First-principles data

With DFT (PBEsol), we obtain for a (100) film of HfPd2Cu (about 8 Å thick ({110} on the underlying tetragonal axes), with Li for the outermost Cu) an electronic density of states near the Fermi level (within about 0.2 eV) of 0.801 states/eV per atom.
Calculations on Mg5Zn (R32) with MS1 yield an electronic density of states near the Fermi level (within about 0.2 eV) of 0.318 states/eV per atom.
Calculations on a (100) thin film of gallium antimonide (GaSb) (about 14 Å thick) with vdW-DF-C09 yield an electronic density of states near the Fermi level (within about 0.2 eV) of 0.454 states/eV per atom.
Calculations on a (110)-oriented surface of CaMgAuIn intermetallic (C2/m) (12.4 Å film) with r2SCAN meta-GGA yield an electronic density of states near the Fermi level (within about 0.2 eV) of 0.522 states/eV per atom.
Calculations on a (100)-oriented surface of barium nickel silicide (BaNiSi) (P4/nmm) (10.0 Å film) with r2SCAN+rVV10 yield an electronic density of states near the Fermi level (within about 0.2 eV) of 0.766 states/eV per atom.
Calculations on Zr₄PdAu intermetallic (P4/mmm) with DFT (PBEsol) yield an electronic density of states near the Fermi level (within about 0.2 eV) of 0.535 states/eV per atom, a G_VRH of 49.18 GPa, a Young's modulus E in the Hill approximation of 131.4 GPa, an elastic stiffness constant C11 of 205.1 GPa, an elastic stiffness constant C12 of 85.73 GPa and an elastic stiffness constant C13 of 117.7 GPa.
With r2SCAN+rVV10, we obtain for a (100)-oriented surface of zirconium cobalt silicide (ZrCoSi) (P4/nmm) (5.6 Å film) an electronic density of states near the Fermi level (within about 0.2 eV) of 0.795 states/eV per atom.
Calculations on magnesium platinum gallium germanide (Mg₄Pt₂GaGe) (P-6m2) with r2SCAN+rVV10 yield an electronic density of states near the Fermi level (within about 0.2 eV) of 0.148 states/eV per atom.
With vdW-DF3-opt2, we obtain for the (11-20) surface of Ti4CP2N (P-3m1) (7.8 Å film) an electronic density of states near the Fermi level (within about 0.2 eV) of 0.475 states/eV per atom.
Calculations on a (110)-oriented surface of molybdenum phosphide (MoP) (I4₁md) (5.6 Å film) with BEEF-vdW yield an electronic density of states near the Fermi level (within about 0.2 eV) of 1.115 states/eV per atom.
Calculations on MgTi2Ga2 (P4/mbm) with r2SCAN+rVV10 yield an electronic density of states near the Fermi level (within about 0.2 eV) of 0.582 states/eV per atom.
Calculations on the (010) surface of Mn6Rh5Pd (Cmmm) (6.4 Å film) with DFT (PBEsol) yield an electronic density of states near the Fermi level (within about 0.2 eV) of 1.082 states/eV per atom, a degree of spin polarisation around EF of 38.65 % and a largest local magnetic moment (spin contribution) of 3.855 μB.
With BEEF-vdW, we obtain for La₂PTe (R3m) an electronic density of states near the Fermi level (within about 0.2 eV) of 0.691 states/eV per atom and a mean magnitude of the group velocity on the Fermi surface of 2.778 10⁵ m/s.
Calculations on Mg₂Au₃Bi intermetallic (P4/mmm) with optB88-vdW yield an electronic density of states near the Fermi level (within about 0.2 eV) of 0.360 states/eV per atom.
Calculations on a (110)-oriented surface of magnesium copper oxide (Mg₄CuO₅) (I4/mmm) (6.3 Å film) with r2SCAN meta-GGA yield an electronic density of states near the Fermi level (within about 0.2 eV) of 0.109 states/eV per atom, a degree of spin polarisation around EF of -99.97 % and a largest local magnetic moment (spin contribution) of 0.761 μB.
Calculations on a (100) thin film of hafnium rhodium silicide (HfRhSi) (about 13 Å thick, with Nb for the outermost Hf) with HISS yield an electronic density of states near the Fermi level (within about 0.2 eV) of 0.290 states/eV per atom, a degree of spin polarisation around EF of 2.46 % and a largest local magnetic moment (spin contribution) of 0.880 μB.